Simulation summary

titanium dibromide, two-dimensional crystal
functional: HSE06 hybrid DFT
ionization energy: 4.89 eV

Cu1 Ni1 O2 (Pmmm)
functional: PET-OMat-S (machine-learned potential)
volume: 9.5 Å³ per atom

C2 Hf1 Si1 (P3m1)
functional: PET-OMat-S (machine-learned potential)
lowest optical phonon at the zone centre (negative if imaginary): 150.9 cm⁻¹

In1 N2 Sc1 (P4/mmm)
functional: r2SCAN meta-GGA
remark: without LO-TO splitting
highest zone-center phonon: 526 cm⁻¹